Computed values

Fe5PtPdNi3 (space group Amm2) by HSE06 -> magnetic moment per atom 1.83 μB/atom
Zn<sub>2</sub>VO<sub>4</sub> (space group Imma, orthorhombic), point defect Li<sub>Zn</sub> (4-fold site), substitution level 1/8 by HISS -> theoretical gap between the highest occupied and lowest unoccupied levels 1.496 eV, total spin moment per cell 3 μB, maximum spin magnetic moment on a single atom 0.827 μB
Au<sub>5</sub>Ga<sub>2</sub>SnPb (space group Cm, monoclinic) by r2SCAN+SOC -> DOS near E<sub>F</sub> (about ±0.4 eV) 0.336 states/eV per atom
KCuTe, (11-20) film, about 11 Å thick (on the ordered crystal's own axes) by r²SCAN -> E<sub>vac</sub> − E<sub>CBM</sub> 2.37 eV
(001) CaPtP surface (space group P2<sub>1</sub>3, cubic), 9.3 Å thick layer by r²SCAN -> workfunction 3.92 eV
CoNi<sub>3</sub> (space group P-6m2, hexagonal), neutral point defect Ni<sub>Co</sub>, 36-site supercell, μ_Ni at the Ni-rich limit by r2SCAN+rVV10 (remark: doubtful: it includes the strain energy of another functional's geometry) -> energy of formation 0.24 eV
Tl2Au4S3 (space group Pmmn), neutral S interstitial, 36-atom cell, from the pure elements by MACE-MPA-0+D3(BJ) (machine-learned potential) -> energy of formation 0.67 eV
Pd2Au (space group C2/c), (001) surface, 9.2 Å film by r²SCAN -> mean NN distance 2.780 Å, slab thickness d between the centres of the outermost atoms 7.101 Å, min. internuclear distance 2.774 Å